[r2SCAN] AgSc2Y6 (P4_2/mnm, no. 136): mean Bader atomic volume of yttrium = 25.8 Å^3, mean Bader atomic volume of scandium = 36.7 Å^3, mean Bader atomic volume of silver = 38.1 Å^3
[r2SCAN] Y3Ir (Cmcm): formation energy per atom = -0.6 eV atom⁻¹
[r2SCAN] ZnPd2Nb (P4/mmm, no. 123) (remark: metallic, and in good metals electrons carry most of the heat): Pugh's ratio B/G = 2.47, longitudinal sound velocity vL = 5.24 km/s, vt = 2.69 km/s, average sound velocity = 3.01 km/s, Debye temperature TD = 364 K, minimum lattice thermal conductivity = 0.97 W/m-K
[r2SCAN] Zr2SeS2 (C2/m): EFG tensor eigenvalue Vzz for Se = 1.20 ×10²¹ V/m², quadrupole asymmetry parameter for selenium = 0.91, EFG tensor eigenvalue Vzz for S = 0.70 ×10²¹ V/m², quadrupole asymmetry parameter for sulfur = 0.90, magnitude of CQ(S) = 1.18 MHz, highest ν_NQR(S) = 0.664 MHz
[r2SCAN] Ir3CaGe2 (P6/mmm, no. 191): reflectivity at 450 nm = 48 %, reflectivity at 550 nm = 63 %, reflectivity at 633 nm = 63 %, reflectivity at 650 nm = 63 %
[r2SCAN] RhNbSb (F-43m, no. 216): magnetic moment per atom = 0.3 μB per atom
[r2SCAN+rVV10] La2AuSb (Cmcm): imaginary part of the interband dielectric function at 0.5 eV = 38, imaginary part of the interband dielectric function at 0.75 eV = 26, imaginary part of the interband dielectric function at 1 eV = 16, imaginary part of the interband dielectric function at 1.25 eV = 12, imaginary part of the interband dielectric function at 1.5 eV = 10, imaginary part of the interband dielectric function at 2 eV = 12
[r2SCAN] Sc2MgNb (P4/mmm): D(EF) = 1.08 per eV per atom
[r2SCAN] YIrZn (P-62m): number of electrons in occupied 4d states per Y atom = 2.2, occupied Y 4d band centre relative to EF = -2.86 eV, number of electrons in occupied 5d states per Ir atom = 8.4, occupied Ir 5d band centre relative to EF = -2.45 eV, number of electrons in occupied 3d states per Zn atom = 10, occupied Zn 3d band centre relative to EF = -7.22 eV
[r2SCAN] Al2MnTi6 (P-62m, no. 189): average Bader charge of Ti = 0.85 e, average Bader charge of Mn = -2.15 e, average Bader charge of Al = -1.48 e
[r2SCAN] GdFr2F6 (P-62m, no. 189): imaginary part of the interband dielectric function at 0.5 eV = 7.0, imaginary part of the interband dielectric function at 0.75 eV = 3.3, imaginary part of the interband dielectric function at 1 eV = 1.4, imaginary part of the interband dielectric function at 1.25 eV = 0.99, imaginary part of the interband dielectric function at 1.5 eV = 0.17, imaginary part of the interband dielectric function at 2 eV = 0.10
[r2SCAN shifted to the HSE06 gap] SnCa2 (Pnma, no. 62): calculated absorption edge offset above Eg = 0.72 eV, E_onset (direct absorption, α = 10/μm) = 1.50 eV, direct absorption coefficient at 589 nm = 69 per μm, ideal PCE at 0.5 μm absorber thickness (direct transitions only) = 5.7 %
[r2SCAN] La5Si3C (P6_3/mcm, no. 193): average Bader charge of La = 1.44 e, average Bader charge of Si = -1.76 e, average Bader charge of C = -1.90 e
[r2SCAN+rVV10] LiGeF3 (R-3, no. 148): me* in the ab plane = 0.80 m₀
[r2SCAN] Ba9Nb2OCN10 (P-1, no. 2): stiffness matrix element C45 = -1.4 GPa, stiffness matrix element C46 = -0.4 GPa, stiffness matrix element C56 = 0.6 GPa
[r2SCAN+rVV10] Ag2InSnTe4 (I-42m): imaginary part of the interband dielectric function at 3 eV = 6.3, imaginary part of the interband dielectric function at 5 eV = 9.7
[r2SCAN+U+rVV10] Mn3CaBr8 (R-3m, no. 166): T_ord (mean field) = 10 K, Weiss constant θ = 4.6 K
[r2SCAN] Na3N (Pnma, no. 62): number of electrons in occupied 2p states per N atom = 4.6, occupied N 2p band centre relative to EF = -0.58 eV
[r2SCAN+rVV10] Rb2TlPaTe4 (P2/m): energy spacing of the two uppermost valence bands = 0.43 eV
[r2SCAN+rVV10 shifted to the HSE06 gap] AgLa2RbS4 (Cmcm, no. 63): calculated absorption edge offset above Eg = 0.98 eV, E_onset (direct absorption, α = 10/μm) = 3.62 eV, direct absorption coefficient at 589 nm = 0.00 per μm, ideal PCE at 0.5 μm absorber thickness (direct transitions only) = 6.6 %
[r2SCAN] C15 Ru2Th: L* = 81, color coordinate a* = 1, b* value = 1, CIELAB chroma C* = 2
[HSE06] In2Ir2Ni4C (P4/mmm, no. 123): calculated energy gap = 0.0 eV
[HSE06] TlLiCl4 (C2/m, no. 12): calculated energy gap = 3.2 eV
[r2SCAN] InNbFe2 (P4/mmm, no. 123) (remark: metallic, and in good metals electrons carry most of the heat): Pugh's ratio B/G = 1.85, longitudinal sound velocity vL = 5.18 km/s, vt = 2.90 km/s, average sound velocity = 3.23 km/s, Debye temperature TD = 387 K, minimum lattice thermal conductivity = 0.99 W/m-K